DFT results

GaN (P63mc) with Ge on 2.08% of the N sites (9.2×10²⁰ cm⁻³), periodic array of neutral dopants, at the undoped r2SCAN lattice, no spin-orbit coupling
functional: TASK on r2SCAN geometries
remark: not checked against measurements; the valence band edge is ill-defined
theoretical mean energy of the majority-spin Ge p level in the gap (above the valence band edge): 0.72 eV
theoretical bottom of the majority-spin Ge p level in the gap (above the valence band edge): 0.62 eV
theoretical top of the majority-spin Ge p level in the gap (above the valence band edge): 0.79 eV
occupied fraction of the majority-spin Ge p-derived defect level in the energy gap: 100 %
share on Ge of the majority-spin Ge p level in the gap: 29 %